Calculated properties

Task: estimate the DD-r2SCANH result for trigonal MgZn₅S₄Se₂ (space group P3m1) (at 2 GPa).
Answer: calculated lowest direct bandgap 3.296 eV

Task: estimate the GGA-PBEsol result for trigonal TaNbVN₃ (space group P3m1) (+1% biaxial strain in the (0001) plane).
Answer: V/N 10.1 Å^3/atom

Experiment gives ZnS (zinc blende, F-43m) a formation enthalpy of -49.2 kcal/mol (298 K).
Task: estimate the rVV10 result for orthorhombic ZnS (space group Cmcm).
Answer: formation energy per atom -0.54 eV per atom

Q: What does GGA-PBEsol give for monoclinic LaAlSe₂ (space group Cm) (on the lattice of LaGaSe2)?
A: The average nearest-neighbor distance is 2.632 Å and the ⟨d⟩ from the Al site to its 3 NNs is 2.558 Å.

Q: What does optPBE-vdW give for tetragonal Zr₄GaB (space group P4/mcc)?
A: The density of states within about 0.4 eV of the Fermi energy is 1.110 states/eV per atom.

Q: What does MACE-MPA-0 (machine-learned potential) give for tetragonal V₂CoNiSi₂ (space group P4̄m2)?
A: The lowest q = 0 optical phonon frequency ν_opt (minus sign if imaginary) is 162.1 cm-1.

Task: estimate the r²SCAN result for monoclinic InGa₂NAsP (space group Pm) (on the lattice of InAl2NAsP).
Answer: average nearest-neighbor distance 2.203 Å

Q: What does RPA@r2SCAN give for InSnAs (space group I4mm) (remark: doubtful: it includes the strain energy of another functional's geometry)?
A: The formation energy per atom is 0.08 eV per atom.